DFT results

[RPBE] tricopper silicide [P63/mmc]: DFT-RPBE adsorption energy E_ads of H = -0.02 eV
[r2SCAN+U] Co2Li4Si3O10 [C2/c]: calculated direct band gap = 3.83 eV
[r²SCAN] Zn5AuSc6 [Cmmm]: shear modulus G = 49 GPa, E-modulus = 124 GPa
[r²SCAN] Y3Tl [P63/mmc]: volume = 29.1 Å³ per atom
[the study of a defect in HSE06 (on r2SCAN's structures)] Nb4Zr3Ba2O18 [P21/c], fluorine on the oxygen site: deepest defect level from the nearest band edge (HSE06) = 0.75 eV, dopant donor ionisation energy from the conduction-band edge calculated with HSE06 = 0.75 eV
[r²SCAN] Os4Co3 [R-3m]: E_form = 0.44 eV/atom
[r²SCAN] A15 AlMo3: E_form = -0.26 eV/atom
[r²SCAN] Lu11Y12TaO48 [P1], (001)-oriented surface: γ_surf = 1.07 J/m²
[r²SCAN] Zr2Co2Ga [Immm]: bulk modulus B_0 = 142 GPa
[r²SCAN] pyrochlore Sc2Mn2O7, (211)-oriented surface: γ_surf = 2.00 J/m²
[r²SCAN] rhombohedral perovskite praseodymium orthoaluminate (remark: 4f moments left out): net magnetization = 0.00 Bohr magnetons per atom
[r²SCAN] In8CuY2 [P4/mmm], (113)-oriented surface: work function = 4.02 eV